Simulation summary

r²SCAN predicts that La4AlGe3 [Pmm2] has a bare plasma frequency ωpl of 2.50 eV, a root mean square (RMS) electron velocity on the Fermi surface of 3.49 ×10⁵ m/s, a λ × ρ0 of 29.3 ×10⁻¹⁶ Ω m², a minimum plasma frequency of 1.59 eV, a maximum plasma energy ħω_p of 3.66 eV and a product of bulk resistivity and mean free path (ρ0λ) along the optimal axis of 14.5 ×10⁻¹⁶ Ω m².
r²SCAN gives SrPtCu2 [Pmmn] a bare plasma frequency ωpl of 3.71 eV, a root mean square (RMS) electron velocity on the Fermi surface of 5.56 ×10⁵ m/s, a λ × ρ0 of 21.4 ×10⁻¹⁶ Ω m², a minimum plasma frequency of 2.35 eV, a maximum plasma energy ħω_p of 4.66 eV and a product of bulk resistivity and mean free path (ρ0λ) along the optimal axis of 15.0 ×10⁻¹⁶ Ω m².
r²SCAN gives orthorhombic Al3Ag2NiZr2Sc [Amm2] a bare plasma frequency ωpl of 2.76 eV, a root mean square (RMS) electron velocity on the Fermi surface of 2.64 ×10⁵ m/s, a λ × ρ0 of 19.1 ×10⁻¹⁶ Ω m², a minimum plasma frequency of 2.03 eV, a maximum plasma energy ħω_p of 3.56 eV and a product of bulk resistivity and mean free path (ρ0λ) along the optimal axis of 11.4 ×10⁻¹⁶ Ω m².
r²SCAN predicts that tetragonal Mg2InSn2 intermetallic [P4/mbm] has a bare plasma frequency ωpl of 5.89 eV, a root mean square (RMS) electron velocity on the Fermi surface of 9.72 ×10⁵ m/s, a λ × ρ0 of 14.8 ×10⁻¹⁶ Ω m², a minimum plasma frequency of 4.46 eV, a maximum plasma energy ħω_p of 8.01 eV and a product of bulk resistivity and mean free path (ρ0λ) along the optimal axis of 8.79 ×10⁻¹⁶ Ω m².
r²SCAN gives hexagonal Zr5Sn3O (zirconium tin oxide) [P63/mcm] a bare plasma frequency ωpl of 2.77 eV, a root mean square (RMS) electron velocity on the Fermi surface of 3.16 ×10⁵ m/s, a λ × ρ0 of 24.1 ×10⁻¹⁶ Ω m², a minimum plasma frequency of 2.03 eV, a maximum plasma energy ħω_p of 3.84 eV and a product of bulk resistivity and mean free path (ρ0λ) along the optimal axis of 14.5 ×10⁻¹⁶ Ω m².
r²SCAN gives orthorhombic HfRhAu2 intermetallic [Cmcm] a bare plasma frequency ωpl of 3.59 eV, a root mean square (RMS) electron velocity on the Fermi surface of 4.51 ×10⁵ m/s, a λ × ρ0 of 19.2 ×10⁻¹⁶ Ω m², a minimum plasma frequency of 3.22 eV, a maximum plasma energy ħω_p of 4.14 eV and a product of bulk resistivity and mean free path (ρ0λ) along the optimal axis of 15.1 ×10⁻¹⁶ Ω m².
r²SCAN predicts that LaScPd6 [P4/mmm] has a bare plasma frequency ωpl of 3.90 eV, a root mean square (RMS) electron velocity on the Fermi surface of 6.04 ×10⁵ m/s, a λ × ρ0 of 20.3 ×10⁻¹⁶ Ω m², a minimum plasma frequency of 3.82 eV, a maximum plasma energy ħω_p of 4.05 eV and a product of bulk resistivity and mean free path (ρ0λ) along the optimal axis of 19.8 ×10⁻¹⁶ Ω m².
r²SCAN gives tetragonal NdIr2Si2 (neodymium iridium silicide) [I4/mmm] a bare plasma frequency ωpl of 4.41 eV, a root mean square (RMS) electron velocity on the Fermi surface of 5.45 ×10⁵ m/s, a λ × ρ0 of 16.4 ×10⁻¹⁶ Ω m², a minimum plasma frequency of 3.76 eV, a maximum plasma energy ħω_p of 5.50 eV and a product of bulk resistivity and mean free path (ρ0λ) along the optimal axis of 11.7 ×10⁻¹⁶ Ω m².
r²SCAN gives LaPd4Sn12 [Im-3] a bare plasma frequency ωpl of 3.29 eV, a root mean square (RMS) electron velocity on the Fermi surface of 4.93 ×10⁵ m/s and a λ × ρ0 of 24.1 ×10⁻¹⁶ Ω m².
r²SCAN gives tetragonal SrPt2Al2 intermetallic [I4/mmm] a bare plasma frequency ωpl of 5.76 eV, a root mean square (RMS) electron velocity on the Fermi surface of 7.81 ×10⁵ m/s, a λ × ρ0 of 12.0 ×10⁻¹⁶ Ω m², a minimum plasma frequency of 4.11 eV, a maximum plasma energy ħω_p of 6.43 eV and a product of bulk resistivity and mean free path (ρ0λ) along the optimal axis of 9.42 ×10⁻¹⁶ Ω m².
r²SCAN predicts that hexagonal YCo6Si4 (yttrium cobalt silicide) [P-6m2] has a bare plasma frequency ωpl of 2.36 eV, a root mean square (RMS) electron velocity on the Fermi surface of 2.29 ×10⁵ m/s, a λ × ρ0 of 22.8 ×10⁻¹⁶ Ω m², a minimum plasma frequency of 2.05 eV, a maximum plasma energy ħω_p of 2.89 eV and a product of bulk resistivity and mean free path (ρ0λ) along the optimal axis of 17.1 ×10⁻¹⁶ Ω m².
r2SCAN+rVV10 gives cubic Fr2EuAgBr6 (francium europium silver bromide) [Fm-3m] a bare plasma frequency ωpl of 0.99 eV, a root mean square (RMS) electron velocity on the Fermi surface of 1.72 ×10⁵ m/s, a λ × ρ0 of 97.3 ×10⁻¹⁶ Ω m² and a transport spin polarization of 100 %.
r²SCAN predicts that Ag3Au4Ga4 [P-1] has a bare plasma frequency ωpl of 5.90 eV, a root mean square (RMS) electron velocity on the Fermi surface of 8.94 ×10⁵ m/s, a λ × ρ0 of 13.8 ×10⁻¹⁶ Ω m², a minimum plasma frequency of 5.28 eV, a maximum plasma energy ħω_p of 6.72 eV and a product of bulk resistivity and mean free path (ρ0λ) along the optimal axis of 11.7 ×10⁻¹⁶ Ω m².
r²SCAN predicts that triclinic ScZr3Sn intermetallic [P-1] has a bare plasma frequency ωpl of 1.91 eV, a root mean square (RMS) electron velocity on the Fermi surface of 2.14 ×10⁵ m/s, a λ × ρ0 of 31.0 ×10⁻¹⁶ Ω m², a minimum plasma frequency of 1.65 eV, a maximum plasma energy ħω_p of 2.07 eV and a product of bulk resistivity and mean free path (ρ0λ) along the optimal axis of 27.0 ×10⁻¹⁶ Ω m².
r²SCAN predicts that tetragonal BaRhPdSn2 intermetallic [I-4m2] has a bare plasma frequency ωpl of 4.49 eV, a root mean square (RMS) electron velocity on the Fermi surface of 5.56 ×10⁵ m/s, a λ × ρ0 of 14.3 ×10⁻¹⁶ Ω m², a minimum plasma frequency of 3.84 eV, a maximum plasma energy ħω_p of 4.78 eV and a product of bulk resistivity and mean free path (ρ0λ) along the optimal axis of 11.7 ×10⁻¹⁶ Ω m².
r²SCAN gives tetragonal Pd2NbIn intermetallic [P4/mmm] a bare plasma frequency ωpl of 6.05 eV, a root mean square (RMS) electron velocity on the Fermi surface of 5.91 ×10⁵ m/s, a λ × ρ0 of 8.62 ×10⁻¹⁶ Ω m², a minimum plasma frequency of 5.92 eV, a maximum plasma energy ħω_p of 6.12 eV and a product of bulk resistivity and mean free path (ρ0λ) along the optimal axis of 8.01 ×10⁻¹⁶ Ω m².
r²SCAN gives orthorhombic U4As3N4 [Amm2] a bare plasma frequency ωpl of 2.41 eV, a root mean square (RMS) electron velocity on the Fermi surface of 2.79 ×10⁵ m/s, a λ × ρ0 of 38.0 ×10⁻¹⁶ Ω m², a minimum plasma frequency of 0.93 eV, a maximum plasma energy ħω_p of 3.92 eV and a product of bulk resistivity and mean free path (ρ0λ) along the optimal axis of 20.3 ×10⁻¹⁶ Ω m².
r²SCAN predicts that CaAu6In [Pm-3] has a bare plasma frequency ωpl of 5.64 eV, a root mean square (RMS) electron velocity on the Fermi surface of 9.30 ×10⁵ m/s and a λ × ρ0 of 15.3 ×10⁻¹⁶ Ω m².
r²SCAN predicts that La2Au4InAl3 [P-4m2] has a bare plasma frequency ωpl of 4.85 eV, a root mean square (RMS) electron velocity on the Fermi surface of 5.94 ×10⁵ m/s, a λ × ρ0 of 13.3 ×10⁻¹⁶ Ω m², a minimum plasma frequency of 3.59 eV, a maximum plasma energy ħω_p of 5.36 eV and a product of bulk resistivity and mean free path (ρ0λ) along the optimal axis of 11.1 ×10⁻¹⁶ Ω m².
r²SCAN predicts that tetragonal chromium nitride [I4/m] has a bare plasma frequency ωpl of 2.91 eV, a root mean square (RMS) electron velocity on the Fermi surface of 2.91 ×10⁵ m/s, a λ × ρ0 of 17.9 ×10⁻¹⁶ Ω m², a minimum plasma frequency of 1.75 eV, a maximum plasma energy ħω_p of 4.40 eV and a product of bulk resistivity and mean free path (ρ0λ) along the optimal axis of 7.68 ×10⁻¹⁶ Ω m².
r²SCAN gives monoclinic La4RhGe (lanthanum rhodium germanide) [C2/c] a bare plasma frequency ωpl of 2.19 eV, a root mean square (RMS) electron velocity on the Fermi surface of 2.76 ×10⁵ m/s, a λ × ρ0 of 30.2 ×10⁻¹⁶ Ω m², a minimum plasma frequency of 1.76 eV, a maximum plasma energy ħω_p of 2.57 eV and a product of bulk resistivity and mean free path (ρ0λ) along the optimal axis of 22.3 ×10⁻¹⁶ Ω m².
r²SCAN predicts that monoclinic Ca3AgSn3 intermetallic [C2/m] has a bare plasma frequency ωpl of 2.50 eV, a root mean square (RMS) electron velocity on the Fermi surface of 5.25 ×10⁵ m/s, a λ × ρ0 of 43.5 ×10⁻¹⁶ Ω m², a minimum plasma frequency of 1.37 eV, a maximum plasma energy ħω_p of 3.42 eV and a product of bulk resistivity and mean free path (ρ0λ) along the optimal axis of 25.2 ×10⁻¹⁶ Ω m².
r²SCAN gives ScCrRh6 [P4/mmm] a bare plasma frequency ωpl of 4.22 eV, a root mean square (RMS) electron velocity on the Fermi surface of 3.23 ×10⁵ m/s, a λ × ρ0 of 10.1 ×10⁻¹⁶ Ω m², a minimum plasma frequency of 3.47 eV, a maximum plasma energy ħω_p of 4.56 eV and a product of bulk resistivity and mean free path (ρ0λ) along the optimal axis of 9.14 ×10⁻¹⁶ Ω m².
r²SCAN predicts that rhombohedral Rh3PdIn4 intermetallic [R-3m] has a bare plasma frequency ωpl of 4.95 eV, a root mean square (RMS) electron velocity on the Fermi surface of 4.66 ×10⁵ m/s, a λ × ρ0 of 11.0 ×10⁻¹⁶ Ω m², a minimum plasma frequency of 4.68 eV, a maximum plasma energy ħω_p of 5.08 eV and a product of bulk resistivity and mean free path (ρ0λ) along the optimal axis of 10.4 ×10⁻¹⁶ Ω m².
r²SCAN predicts that cubic HfZrCoIr intermetallic [F-43m] has a bare plasma frequency ωpl of 4.13 eV, a root mean square (RMS) electron velocity on the Fermi surface of 5.01 ×10⁵ m/s, a λ × ρ0 of 15.0 ×10⁻¹⁶ Ω m² and a transport spin polarization of 33 %.
r²SCAN predicts that orthorhombic Fe2Ni3Pt3 intermetallic [Pmmm] has a bare plasma frequency ωpl of 5.48 eV, a root mean square (RMS) electron velocity on the Fermi surface of 5.18 ×10⁵ m/s, a λ × ρ0 of 11.4 ×10⁻¹⁶ Ω m², a minimum plasma frequency of 5.37 eV, a maximum plasma energy ħω_p of 5.66 eV and a product of bulk resistivity and mean free path (ρ0λ) along the optimal axis of 10.7 ×10⁻¹⁶ Ω m².
r²SCAN gives rhombohedral La6CoIr2Pd intermetallic [R3] a bare plasma frequency ωpl of 2.17 eV, a root mean square (RMS) electron velocity on the Fermi surface of 2.70 ×10⁵ m/s, a λ × ρ0 of 30.3 ×10⁻¹⁶ Ω m², a minimum plasma frequency of 2.08 eV, a maximum plasma energy ħω_p of 2.34 eV and a product of bulk resistivity and mean free path (ρ0λ) along the optimal axis of 27.0 ×10⁻¹⁶ Ω m².
r²SCAN predicts that trigonal Mg3Au2 intermetallic [P-3m1] has a bare plasma frequency ωpl of 6.54 eV, a root mean square (RMS) electron velocity on the Fermi surface of 9.22 ×10⁵ m/s, a λ × ρ0 of 11.2 ×10⁻¹⁶ Ω m², a minimum plasma frequency of 6.07 eV, a maximum plasma energy ħω_p of 6.76 eV and a product of bulk resistivity and mean free path (ρ0λ) along the optimal axis of 10.8 ×10⁻¹⁶ Ω m².
r²SCAN gives CaBe2Ge2-type Ni2LaAs2 a bare plasma frequency ωpl of 3.61 eV, a root mean square (RMS) electron velocity on the Fermi surface of 4.76 ×10⁵ m/s, a λ × ρ0 of 18.9 ×10⁻¹⁶ Ω m², a minimum plasma frequency of 2.62 eV, a maximum plasma energy ħω_p of 4.02 eV and a product of bulk resistivity and mean free path (ρ0λ) along the optimal axis of 15.0 ×10⁻¹⁶ Ω m².
r2SCAN+rVV10 gives monoclinic NiSbSe4 [P2/m] a bare plasma frequency ωpl of 2.23 eV, a root mean square (RMS) electron velocity on the Fermi surface of 3.69 ×10⁵ m/s, a λ × ρ0 of 39.9 ×10⁻¹⁶ Ω m², a minimum plasma frequency of 1.97 eV, a maximum plasma energy ħω_p of 2.66 eV and a product of bulk resistivity and mean free path (ρ0λ) along the optimal axis of 30.6 ×10⁻¹⁶ Ω m².
r²SCAN predicts that Pt4Cu5Al [P-1] has a bare plasma frequency ωpl of 5.71 eV, a root mean square (RMS) electron velocity on the Fermi surface of 6.95 ×10⁵ m/s, a λ × ρ0 of 11.3 ×10⁻¹⁶ Ω m², a minimum plasma frequency of 5.20 eV, a maximum plasma energy ħω_p of 6.38 eV and a product of bulk resistivity and mean free path (ρ0λ) along the optimal axis of 9.57 ×10⁻¹⁶ Ω m².
r²SCAN gives tetragonal Nb4MoFe intermetallic [P4/mmm] a bare plasma frequency ωpl of 5.14 eV, a root mean square (RMS) electron velocity on the Fermi surface of 4.91 ×10⁵ m/s, a λ × ρ0 of 10.4 ×10⁻¹⁶ Ω m², a minimum plasma frequency of 3.65 eV, a maximum plasma energy ħω_p of 5.74 eV and a product of bulk resistivity and mean free path (ρ0λ) along the optimal axis of 8.31 ×10⁻¹⁶ Ω m².